When the W_Mo defect in an MIM stack of amorphous Al2O3 between Mo(110) electrodes with an excess of 6.2 O/nm² (electrode termination layer at interface 1, bonded to 6 Mo and 3 O atoms, sheet density 8.9×10¹³/cm²) is calculated with r2SCAN meta-GGA (remark: one site in one model), the d_min of the W atom (bond to O) is 2.150 angstrom and the qB(W), the net Bader charge is 0.64 e.